DFT results

formula	symmetry	case	experimental value	method	proportion of lattice thermal conductivity due to interband phonon tunnelling at 300 K (Boltzmann transport, machine-learned interatomic potential) [%]	four-phonon scattering rate normalized to the total rate for heat-carrying phonons at 300 K (BTE with MLP force constants) [%]	mean free path above which phonons carry half of the heat at 300 K (Boltzmann transport, machine-learned potential) [nm]	a-axis lattice thermal conductivity at 300 K (BTE, machine-learned potential) [W/mK]	MLIP-BTE κl ∥ b at 300 K [W/mK]	c-axis phonon thermal conductivity κph at T = 300 K (Boltzmann transport equation, MLFF) [W/mK]
MgZr2Ge2B2O12	C2	temperature: 300	-	Boltzmann equation in PET-MAD, on a structure that the potential relaxed and DFT didn't	6.52	2.7	32.4	6.88	6.15	6.63
Be2PdS3	P-4m2	temperature: 300	-	Boltzmann equation in PET-MAD, on a structure that the potential relaxed and DFT didn't	0.22	4.9	91.6	53.67	53.67	14.03
calcium stannate	Pnma	temperature: 300	thermal conductivity 0.03 W/(cm K) (ceramic, 337.4 K, sample density 5.08 g/cm3, water absorption 0.57%, longitudinal heat flow), thermal conductivity 0.0333 W/(cm K) (338.6 K, specimen density 5.08 g/cm3, 0.57% water absorption)	Boltzmann equation in PET-MAD, on a structure that the potential relaxed and DFT didn't	7.25	10.2	25.6	5.98	7.10	7.61
TiSnO4	I4_1md	temperature: 300	-	Boltzmann equation in PET-MAD, on a structure that the potential relaxed and DFT didn't	16.00	21.0	7.5	4.53	4.53	6.36
GaIrSe3	Pnma	temperature: 300	-	Boltzmann equation in PET-MAD, on a structure that the potential relaxed and DFT didn't	0.58	5.2	86.4	5.88	23.26	5.34
RbV4O10F	Cmc2_1	temperature: 300	-	Boltzmann equation in PET-MAD, on a structure that the potential relaxed and DFT didn't	45.00	12.0	2.9	0.74	1.43	1.46
As2Te2Se	P2_1/c	temperature: 300	-	Boltzmann equation in PET-MAD, on a structure that the potential relaxed and DFT didn't	16.11	9.5	12.9	0.34	0.54	0.72
ZnBe2Se3	I-4m2	temperature: 300, grain: 20	-	Boltzmann equation in PET-MAD, on a structure that the potential relaxed and DFT didn't	0.23	6.6	171.5	31.11	31.11	17.57
Pb2SnO4	Pbam	temperature: 300	-	Boltzmann equation in PET-MAD, on a structure that the potential relaxed and DFT didn't	10.58	14.4	18.7	2.19	2.07	2.80
CdInPS	P3m1	temperature: 300	-	Boltzmann equation in PET-MAD, on a structure that the potential relaxed and DFT didn't	0.13	23.9	253.0	18.96	18.96	18.19
iron orthogermanate	Fd-3m	temperature: 300, grain: 50	-	Boltzmann equation in PET-OMat, on a structure that the potential relaxed and DFT didn't	4.96	4.7	39.2	12.84	12.84	12.84
Na3Au5S4	Ccc2	temperature: 300	-	Boltzmann equation in PET-MAD, on a structure that the potential relaxed and DFT didn't	31.00	17.0	13.3	0.65	0.68	0.39
Mg2NbO2F3	Pmn2_1	temperature: 300	-	Boltzmann equation in PET-MAD, on a structure that the potential relaxed and DFT didn't	2.93	5.1	24.5	23.01	3.87	13.51
BiCuO2	P2_1/c	temperature: 300	-	Boltzmann equation in PET-MAD, on a structure that the potential relaxed and DFT didn't	9.48	13.3	15.2	1.70	2.26	2.49
ordered Hg0.25Cd0.5Zn0.25Se	I-42m	temperature: 300	-	Boltzmann equation in PET-MAD, on a structure that the potential relaxed and DFT didn't	6.29	28.4	28.9	1.57	1.57	1.48
TiGeO4	Cmmm	temperature: 300	-	Boltzmann equation in PET-MAD, on a structure that the potential relaxed and DFT didn't	2.73	7.2	23.0	14.53	16.78	25.36